Simulation summary

Task: estimate the DFT (r2SCAN) result for a single He atom inserted into amorphous Ta₂N (in one cell, at the most stable site, with nearby atoms Ta 1.98, N 2.37, Ta 2.50 Å away) (remark: a most stable site has a host atom moved to another place, and a lower one may have been missed; a learned potential made the glass).
Answer: ω_min of the three He vibrational modes in the frozen-host approximation 325 1/cm, vibrational wavenumber of He in the frozen host (intermediate of three modes) 449 1/cm and wavenumber of the highest of three localised helium modes in a rigid host 636 1/cm